Calculated properties

PBEsol run on Hg₂BeTe₃ [#156] (remark: doubtful: the k-mesh, or the interpolation on it, may be too coarse) finished: elastic constant C44 = 15.72 GPa, Poisson's ratio (Hill average) = 0.349, longitudinal speed of sound in a polycrystal = 3.012 km/s, transverse speed of sound in a polycrystal = 1.452 km/s, elastic Debye temperature = 155.9 K
PET-OMat-S (machine-learned potential) run on CdMnTe₂ [#164] finished: energy of formation = -0.18 eV/atom